Task: estimate the LDA result for the (010) surface of Ag2CuSn (P21/m) (4.5 Å film).
Answer: average DOS within approximately ±0.2 eV of the Fermi level 0.510 states/eV per atom

Q: What does PBEsol give for B$_{3}$N$_{2}$P (P3m1)?
A: The average DOS within approximately ±0.2 eV of the Fermi level is 0.063 states/eV per atom, the Voigt–Reuss–Hill shear modulus is 189.4 GPa, the isotropic Young's modulus in the Voigt–Reuss–Hill (VRH) scheme is 454.7 GPa, the C11 is 464.5 GPa, the C12 is 76.15 GPa and the C13 is 146.6 GPa.

Task: estimate the PBE result for LaPd$_{2}$Ge$_{2}$(100) (I4/mmm) (6.5 Å slab).
Answer: average DOS within approximately ±0.2 eV of the Fermi level 0.880 states/eV per atom

Task: estimate the PBE result for In(001) (Fm$\bar{3}$m) (14.4 Å slab).
Answer: average DOS within approximately ±0.2 eV of the Fermi level 0.424 states/eV per atom

Q: What does r2SCAN give for a (101)-oriented film of Ni$_{2}$TlS$_{2}$ (around 7 angstroms thick, outermost sulfur swapped out for tellurium)?
A: The average DOS within approximately ±0.2 eV of the Fermi level is 0.971 states/eV per atom.

Task: estimate the LDA result for Ni3Ge2 (P-6m2).
Answer: average DOS within approximately ±0.2 eV of the Fermi level 0.465 states/eV per atom

Task: estimate the LDA result for Fe$_{2}$Ni$_{3}$ (Immm).
Answer: average DOS within approximately ±0.2 eV of the Fermi level 0.886 states/eV per atom, spin polarization near the Fermi level -61.07 % and maximum site-projected spin moment 2.654 μB

Task: estimate the PBEsol result for NbMnP(010) (Pnma) (5.4 Å slab).
Answer: average DOS within approximately ±0.2 eV of the Fermi level 0.978 states/eV per atom, spin polarization near the Fermi level -12.28 % and maximum site-projected spin moment 2.686 μB